Calculated properties

MACE-MPA-0+D3(BJ) (machine-learned potential) predicts that a neutral In-on-Ga antisite in CuAu-I ordered InGaAs2 in P-4m2 (32-atom cell, from the pure elements) has a defect formation enthalpy ΔHf of 0.23 eV.

SevenNet-0 (machine-learned potential) predicts that the neutral Fᵢ defect in ordered Hf₀.₇₅Ti₀.₂₅O₂ in I-42m (24-atom simulation cell, with respect to the elemental phases) has a defect formation enthalpy ΔHf of 0.52 eV.

DFT-LDA gives the neutral Mo_Te defect (site 4 of 4) in ordered W₀.₂₅Mo₀.₇₅Te₂ in P-6m2 (36-atom simulation cell, with respect to the elemental phases) (remark: doubtful: it includes the strain energy of another functional's geometry) a defect formation enthalpy ΔHf of 4.41 eV.

GGA-PBE gives a neutral N vacancy in rock-salt YN in Fm-3m (32-atom cell, Y-rich) a defect formation enthalpy ΔHf of -0.15 eV.